DFT results

Calculations on a Zr_{Pt} center in L12 TiPt3 (Pm-3m) (8.33% Zr-doped) with PBEsol+DMFT yield a maximum PM-phase persistent d-shell moment of 0.196 Bohr magnetons and a largest unscreened (instantaneous) d-shell local moment of 1.584 Bohr magnetons.
With HSE06, we obtain for a (10-10)-oriented surface of hexagonal Hf6Sb2As (P-62m) (19.4 Å thick layer) (remark: doubtful: it includes the strain energy of another functional's geometry) an E_surf of 1.36 J/m².
Calculations on the (010) surface of RbK2Cl3 (Immm) (6.4 Å film) with PBE0@PBE yield a calculated VBM–CBM gap of 6.79 eV.
Calculations on monoclinic BaSr2Mg3O6 (C2) with SevenNet-0 (machine-learned potential) yield a shear modulus (VRH average) of 36.87 GPa, a polycrystalline Young's modulus (Hill) of 95.72 GPa, an ω_max(Γ) of the simulation cell of 607.4 cm⁻¹, a BaMgO2–SrMgO2 mixing energy (P3121 endmembers as reference) of 3.483 meV/atom, a Poisson's ratio (Voigt–Reuss–Hill average) of 0.298 and a polycrystalline longitudinal sound velocity of 5.623 km/s.